| Formula | Space group | Functional | Result |
|---|---|---|---|
| ordered Na$_{2.5}$Li$_{1.5}$TiS$_4$ | No. 15 | DFT-r2SCAN | hole effective mass m$_h$* at 8° from the (100) normal 1.5 m₀; b-axis hole mass m$_h$,b 5.2 m₀; hole effective mass at 8° from the c axis 8.7 m₀ |
| La$_{15}$YMg$_4$ | No. 123 | DFT-r2SCAN | computed electronic band gap 0.00 eV |
| C$_{20}$H$_{12}$Cl$_2$N$_2$ | No. 2 | r²SCAN+rVV10 | minimum carbon–hydrogen bond distance d$_{min}$ 1.08 angstrom; minimum carbon–nitrogen bond distance d$_{min}$ 1.32 angstrom; nearest-neighbour C–C distance 1.37 angstrom; minimum carbon–chlorine bond distance d$_{min}$ 1.74 angstrom |
| BaIn11Ga | C2/m | DFT-r2SCAN | electron occupation of the 4s subshell per gallium atom 1.3; normalized first moment of the occupied Ga 4s projected density of states about E$_F$ -5.36 eV; electron occupation of the 4p subshell per gallium atom 1.9; normalized first moment of the occupied Ga 4p projected density of states about E$_F$ -3.94 eV |
| RbFeP$_2$O$_7$ (rubidium iron diphosphate) | No. 14 | r²SCAN+U | shear modulus G 39.3 GPa; Young's modulus 96.9 GPa; transverse contraction ratio 0.23; crystallographic density D$_x$ 3.47 g/cm³; bulk modulus B 59.4 GPa; universal anisotropy index A^U 0.35 |
| Ni4PtIn | F-43m | DFT-r2SCAN | plasma frequency 4.75 eV; root-mean-square Fermi velocity 3.74 ×10⁵ m/s; resistivity–mean free path product (ρλ) 9.09 ×10⁻¹⁶ Ω m²; current spin polarization 19 % |
| C$_{17}$H$_{15}$NNiO$_5$S | No. 2 | r²SCAN+rVV10 | minimum hydrogen–carbon bond distance d$_{min}$ 1.08 angstrom; minimum carbon–oxygen bond distance d$_{min}$ 1.25 angstrom; minimum nitrogen–carbon bond distance d$_{min}$ 1.33 angstrom; nearest-neighbour C–C distance 1.38 angstrom; minimum carbon–sulfur bond distance d$_{min}$ 1.77 angstrom; minimum nickel–oxygen bond distance d$_{min}$ 1.97 angstrom |
| Y2MnRuSi2 | P-4m2 | DFT-r2SCAN | L* 74; CIELAB a* 5; CIELAB b* (+ yellow, − blue) 6; chroma C* 7 |
| Rb4CdSb2 | R-3m | r²SCAN+rVV10 shifted to the HSE06 gap | computed absorption threshold measured from the band-gap energy 0.61 eV; direct absorption onset at α = 10 μm⁻¹ 2.37 eV; ideal solar cell efficiency η (thickness L = 0.5 μm, direct absorption) 16.7 % |
| CaPd$_2$In$_5$ | No. 71 | DFT-r2SCAN | real part of the dielectric function at 633 nm -14; imaginary relative permittivity (2nk) at 633 nm 21 |
| Cu$_2$RhSe$_2$S | No. 12 | DFT-r2SCAN | ε″ (interband, 0.5 eV) 28; ε″ (interband, 0.75 eV) 16; ε″ (interband, 1 eV) 19; ε″ (interband, 1.25 eV) 23; ε″ (interband, 1.5 eV) 18; ε″ (interband, 2 eV) 13 |
| PbFePuO$_5$ | No. 15 | r²SCAN+U | absolute local spin moment on Fe including SOC 3.75 μB; absolute local spin moment on Pu including SOC 2.63 μB |
| Pd2O3 | Cmmm | DFT-r2SCAN | atomic volume 11.4 Å³ per atom |
| Sr$_4$CaAg$_2$ | No. 11 | DFT-r2SCAN | electron occupation of the 4d subshell per silver atom 9.9; normalized first moment of the occupied Ag 4d projected density of states about E$_F$ -4.94 eV |
| RbKCrO$_4$ | No. 11 | DFT-r2SCAN | m$_e$* (DOS) 13 m₀; effective conduction band density of states (300 K) 1.2e+21 cm^-3; gap to the next-higher conduction band 0.00 eV; hole effective mass m$_p$* 5.4 m₀; DOS effective mass m*$_{DOS}$ (holes) 7.6 m₀; hole effective density of states (Nv) at room temperature 5.2e+20 cm^-3 |
| NaLiMoF$_6$ | No. 15 | r²SCAN+U | average on-site plus induced spin moment μ$_s$ per Mo 2 μB |